| compound | symmetry | functional | average plasma frequency [eV] |
|---|---|---|---|
| rhombohedral Zr2NTe | R3m | r2SCAN, from the Fermi surface | 4.43 |
| rhombohedral NbMo4 | R-3m | r2SCAN, from the Fermi surface | 7.33 |
| hexagonal CaHgSn | P63mc | r2SCAN+rVV10, from the Fermi surface | 1.61 |
| InTi4N3 | P63/mmc | r2SCAN, from the Fermi surface | 1.73 |